First-principles data

[rVV10] CH4 in I-43m, at 1.5 GPa: electron effective mass = 0.64 m_e
[non-SCC DFTB+LJ (tight binding)] C18H12F4 in P-1, triclinic, +2% [010] uniaxial strain, lateral dimensions fixed (remark: doubtful): electron effective mass = 5.06 m_e
[HISS] La2CCl2 in P-3m1, trigonal, in the Gd2CCl2 lattice: electron effective mass = 0.44 m_e
[GGA-PBEsol] TaCrSr2O6 in P4/mcc, tetragonal (remark: not the ground state; doubtful: the gap is so narrow that the bands may be inverted): electron effective mass = 0.58 m_e
[WC] Rb2Se5 in C2/m, monoclinic, in the K2Se5 lattice (remark: doubtful: the gap is so narrow that the bands may be inverted): electron effective mass = 0.21 m_e
[GGA-PBEsol] ZnMg5Se3Te3 in P3m1, trigonal, biaxially strained by +1.5% in the (11-20) plane: electron effective mass = 0.16 m_e
[GGA-PBEsol] YSbCu2Te4 in P2/m, monoclinic (remark: doubtful): electron effective mass = 0.54 m_e
[r2SCAN meta-GGA] BaAsO3 in Fm-3m, cubic: electron effective mass = 0.25 m_e
[AK13] Al4GaP2As3 in R3m, rhombohedral (remark: doubtful): electron effective mass = 0.22 m_e
[rVV10] GaIn7Se5S3 in P3m1, trigonal, under 4.5 GPa pressure (remark: doubtful: the gap is so narrow that the bands may be inverted): electron effective mass = 0.07 m_e
[HSE06 hybrid DFT] NiBeMg5S8 in Immm, orthorhombic (remark: doubtful): electron effective mass = 0.49 m_e
[HSE06+D3(BJ)] C16H4Cl4N4 in P-1, triclinic, biaxially strained by +1% in the (010) plane: electron effective mass = 5.13 m_e